Simulation summary

Q: What does r2SCAN+rVV10 give for hexagonal NbN (101̄0) on a HgCdTe₂ (001) [zincblende (100)] substrate?
A: The shortest interatomic distance across the interface is 3.09 Å and the interfacial dipole is 0.358 eV.

Task: estimate the r2SCAN+rVV10 result for YMg (111) on a CaIn₂P₂ (0001) substrate.
Answer: shortest interatomic distance across the interface 2.67 Å and interfacial dipole -1.52 eV

Q: What does r2SCAN+rVV10 give for P63/mmc La(0001) on P21/c La2SiO5(010), fit 2?
A: The shortest interatomic distance across the interface is 2.42 Å and the interfacial dipole is 1.37 eV.

Task: estimate the r2SCAN+rVV10 result for Nb₂B₃ (010) on a ZnF₂ (110) substrate.
Answer: shortest interatomic distance across the interface 2.15 Å and interfacial dipole -1.00 eV

Task: estimate the r2SCAN+rVV10 result for Al (111) on a TaAs (001) substrate, coincidence cell 3.
Answer: shortest interatomic distance across the interface 2.65 Å and ΔΦ (Al relative to TaAs) -0.344 eV

Task: estimate the r2SCAN+rVV10 result for Tb (101̄0) on a hexagonal Si₃N₄ (101̄0) substrate.
Answer: shortest interatomic distance across the interface 2.22 Å and interfacial dipole -1.81 eV

Q: What does r2SCAN+rVV10 give for Pt (111) on a LiCoO₂ (0001) substrate?
A: The shortest interatomic distance across the interface is 2.73 Å and the interfacial dipole is 3.53 eV.

Q: What does r2SCAN+rVV10 give for PrH₂ (111) on a KNdTe₂ (0001) substrate, coincidence cell 2?
A: The shortest interatomic distance across the interface is 2.70 Å and the interfacial dipole is 0.852 eV.

Q: What does r2SCAN+rVV10 give for WC (101̄0) on a Cs₂ZrCl₆ (100) substrate?
A: The shortest interatomic distance across the interface is 3.37 Å and the interfacial dipole is 0.402 eV.

Q: What does r2SCAN+rVV10 give for I41/amd Sn(110) on Pnma Pt2Ge3(100)?
A: The shortest interatomic distance across the interface is 2.62 Å and the ΔΦ (Sn relative to Pt₂Ge₃) is -0.180 eV.

Task: estimate the r2SCAN+rVV10 result for La₂Pd₂O₅ (110) on a ZnAl₂O₄ (111) substrate.
Answer: shortest interatomic distance across the interface 1.85 Å

Q: What does r2SCAN+rVV10 give for Co₂MnSn (110) on a Sc₂Te₃ (001) substrate?
A: The shortest interatomic distance across the interface is 2.53 Å and the interfacial dipole is 0.0780 eV.

Q: What does r2SCAN+rVV10 give for Cr₂AlC (0001) on a Gd₃GaO₆ (110) substrate?
A: The shortest interatomic distance across the interface is 1.95 Å and the interfacial dipole is 1.81 eV.

Q: What does r2SCAN+rVV10 give for NdTe (100) on a MoSe₂ (0001) substrate?
A: The shortest interatomic distance across the interface is 2.99 Å and the interfacial dipole is -1.38 eV.

Q: What does r2SCAN+rVV10 give for InTe (110) on an Y₂O₃ (110) substrate?
A: The shortest interatomic distance across the interface is 2.17 Å and the interfacial dipole is 2.34 eV.

Task: estimate the r2SCAN+rVV10 result for Mo (110) on a CuGaSe₂ (110) substrate, coincidence cell 2.
Answer: shortest interatomic distance across the interface 2.52 Å and interfacial dipole 0.205 eV

Q: What does r2SCAN+rVV10 give for ScB₂ (101̄1) on an AlAs (110) substrate?
A: The shortest interatomic distance across the interface is 2.09 Å and the interfacial dipole is -0.808 eV.

Task: estimate the r2SCAN+rVV10 result for NbSe₂ (0001) on a DyNiSb (110) substrate.
Answer: shortest interatomic distance across the interface 2.39 Å and interfacial dipole 2.12 eV

Q: What does r2SCAN+rVV10 give for Zr (101̄0) on a tetragonal HfO₂ (001) substrate?
A: The shortest interatomic distance across the interface is 2.12 Å and the interfacial dipole is -0.388 eV.

Q: What does r2SCAN+rVV10 give for Cu (100) on a hexagonal ZnS (101̄0) substrate, coincidence cell 3?
A: The shortest interatomic distance across the interface is 2.26 Å and the interfacial dipole is -0.382 eV.

Task: estimate the r2SCAN+rVV10 result for YPt₃ (110) on a Sc₂O₃ (110) substrate.
Answer: shortest interatomic distance across the interface 2.08 Å and interfacial dipole 1.81 eV

Task: estimate the r2SCAN+rVV10 result for Ag (110) on a cubic HfO₂ (110) substrate.
Answer: shortest interatomic distance across the interface 2.38 Å and interfacial dipole 0.720 eV

Task: estimate the r2SCAN+rVV10 result for Pb (111) on a RbSmO₂ (0001) substrate.
Answer: shortest interatomic distance across the interface 3.99 Å and interfacial dipole 2.01 eV

Task: estimate the r2SCAN+rVV10 result for Pd (100) on a LaSF (101) substrate, coincidence cell 3.
Answer: shortest interatomic distance across the interface 2.36 Å and interfacial dipole 0.513 eV

Q: What does r2SCAN+rVV10 give for FeNi₃ (100) on a Ca₄Bi₂O (001) substrate?
A: The shortest interatomic distance across the interface is 2.84 Å and the interfacial dipole is 2.22 eV.

Q: What does r2SCAN+rVV10 give for Fm-3m ZrN(100) on I4/mmm SrO2(001)?
A: The shortest interatomic distance across the interface is 1.81 Å and the interfacial dipole is -3.07 eV.

Task: estimate the r2SCAN+rVV10 result for Ni₃P (110) on a Cu₂ZnGeS₄ (110) substrate.
Answer: shortest interatomic distance across the interface 2.16 Å and interfacial dipole 0.0117 eV

Q: What does r2SCAN+rVV10 give for YMg (110) on a Bi₂In₄S₉ (100) substrate?
A: The shortest interatomic distance across the interface is 2.42 Å and the interfacial dipole is -1.40 eV.

Q: What does r2SCAN+rVV10 give for Pbcn W2C(010) on Imma MgB7(011)?
A: The shortest interatomic distance across the interface is 1.59 Å and the interfacial dipole is -0.346 eV.

Task: estimate the r2SCAN+rVV10 result for LaMg₃ (110) on a Cd₂GeAs₄ (001) substrate, coincidence cell 3.
Answer: shortest interatomic distance across the interface 2.60 Å and interfacial dipole -0.796 eV

Q: What does r2SCAN+rVV10 give for Sn (100) on a Sb₂Te₃ (0001) substrate?
A: The shortest interatomic distance across the interface is 3.27 Å and the interfacial dipole is -0.217 eV.

Task: estimate the r2SCAN+rVV10 result for Pd (111) on a B (101̄1) substrate.
Answer: shortest interatomic distance across the interface 2.00 Å